Simulation summary

r2SCAN ΔSCF on r2SCAN+rVV10 geometries gives an F atom (bonded to Mo, and to Hf of the surface) of intact adsorbed MoF6 on fluorinated monoclinic HfO2(-111) with a surface F density of 18.3 × 10¹⁴ cm⁻² (0.76 nm⁻² coverage) (remark: not checked against measurements; the surface is metastable, as it has a lower form; a bond of the surface opens) a F 1s binding energy shift relative to F bonded to Mo in gas-phase MoF6 of 0.03 eV, a ΔBE_initial(F 1s) vs. F bonded to Mo in MoF6(g) of 1.01 eV and a final-state term of ΔBE(F 1s) vs. gas-phase MoF6 (reference F bonded to Mo) of -0.98 eV.